Computed values

the reaction BH3* + F* → BH2* + HF* on Ru(0001) precovered with 11.8 F per nm², 1.02 nm² cell by harmonic transition-state theory on r2SCAN+rVV10//rev-vdW-DF2 (remark: the same calculation in rev-vdW-DF2 missed its lab check on clean surfaces' barriers; an adsorbed state may be short-lived; only an estimate, as no saddle converged) -> log10 of the reverse rate constant in s⁻¹ at 300 °C, per site at unit coverages -3.5
the reaction Mo(CH2CHCH2)Cp(CO)2* → Mo(cyclo[CCHCHCHCH])(CH2CHCH2)(CO)2* + H* on Mo(110) by harmonic transition-state theory on rev-vdW-DF2 (remark: this method missed its lab check on barriers; an adsorbate's ring lies on the surface, and has nearly left its metal; it probably has a faster way to split) -> log10 of the reverse rate constant in s⁻¹ at 300 °C, per site at unit coverages -2.2